crystal  symmetry  functional  remark  E_mix (ref. GeAs and SnAs, both C2/m) [meV/atom]
ordered Sn₀.₅Ge₀.₅As  Cm  HSE06+D3(BJ)  doubtful: it includes the strain energy of another functional's geometry  15.28